First-principles data

Q: What does TASK on r2SCAN+rVV10 geometries give for 2H-MoTe2 (P63/mmc) with a substitutional Hf_Mo density of 5.4×10²⁰ cm⁻³ (4.17% of the Mo sublattice) (bulk layered, fixed cell of the undoped crystal (r2SCAN+rVV10), periodic neutral dopants, C2v site, SOC excluded) (remark: not checked against measurements; another form is close in energy, and other methods may prefer it)?
A: The magnetic moment per dopant is 2 μB, the magnetic moment on Hf is 0.11 μB and the magnetic moment on Hf's neighbors is -0.17 μB.